Calculated properties

crystal	symmetry	case	method	remark	result
MgC2	P42/mnm	(110) surface, 5.5 Å film	HISS	-	calculated min. direct gap 5.123 eV
In₄NP₂As	No. 25	neutral V_In defect (next to 2 As and 2 P), 32-atom host supercell	DFT-LDA	-	density of states N(E) averaged over approximately EF ± 0.4 eV 0.276 states/eV per atom
Mo₃VSe₇Te	No. 8	two-dimensional crystal, N = 2 layers	r2SCAN+D3(BJ)	-	nearest-neighbor distance averaged over all atoms 2.512 Å; z_max − z_min of the atomic positions 9.967 Å; mean interlayer d-spacing 6.454 Å
BaAgI3	C2/m	-	DFT (PBEsol)	-	formation energy from the elements -1.3 eV/atom
Ru₂Ir₃Co₂ (100) surface	No. 12	13.0 Å thin film	r2SCAN+rVV10	-	calculated energy gap 0.0 eV
WN₂	No. 227	Nb_W defect, site fraction 1/8	TPSSh	doubtful: the moment doesn't fit the electron count, so bands are partly filled on this k-mesh	calculated largest spacing between adjacent energy levels near the Fermi level 1.131 eV; calculated ε(lowest unoccupied) − ε(highest occupied) 0.000 eV; net μ_spin per cell 0.501 μ_B; maximum local spin moment 0.042 μ_B
Hf₃Pt₂Se₁₀	No. 12	-	rVV10	-	bulk modulus B0 35 GPa
Ta3WCu4Al4	Cm	Zr substituting for Ta (next to 5 Al, 7 Cu, 3 Ta and 1 W), 16.7% Zr	r2SCAN-L	doubtful: the average over energy may be far from the value at the Fermi level itself, and can even change the other way	density of states N(E) averaged over approximately EF ± 0.4 eV 0.515 states/eV per atom
YMnRuC₂	No. 119	Fe_Ru defect, site fraction 1/5	SOGGA	-	density of states N(E) averaged over approximately EF ± 0.4 eV 0.644 states/eV per atom; near-EF spin polarization -12.61 %; maximum local spin moment 0.995 μ_B
WC-type TaN	-	-	DFT (r2SCAN)	-	density of states N(E) averaged over approximately EF ± 0.4 eV 0.040 states/eV per atom
Hg2Zn2S3Se	Cm	(010) surface, 4.0 Å film	hybrid DFT (HSE06)	-	nearest-neighbor distance averaged over all atoms 2.329 Å; slab thickness d between the centres of the outermost atoms 2.626 Å; minimum interatomic distance 2.258 Å
MgCd₃Ti₄N₈	No. 1	-	hybrid DFT (HSE06)	-	formation energy from the elements -0.9 eV/atom
Fe₃Pt₂Pd	No. 10	-	PET-OMat-S (machine-learned potential)	-	mean atomic volume 13 Å³/atom
Hf₅TaAg₂	No. 115	-	PET-OMAD-S (machine-learned potential)	-	aggregate shear-wave velocity VS 1.887 km s⁻¹; elastic Debye temperature θD 233.7 K
CaMg₄Pd₂ (001) surface	No. 136	6.6 Å thin film	DFT (PBEsol)	doubtful	density of states N(E) averaged over approximately EF ± 0.2 eV 0.540 states/eV per atom
V₈Co	No. 139	-	MACE-MPA-0 (machine-learned potential)	-	elastic stiffness c44 43.72 GPa; Voigt-Reuss-Hill Poisson ratio ν_VRH 0.376; longitudinal acoustic velocity (polycrystalline average) 6.378 km s⁻¹; aggregate shear-wave velocity VS 2.842 km s⁻¹; elastic Debye temperature θD 405.9 K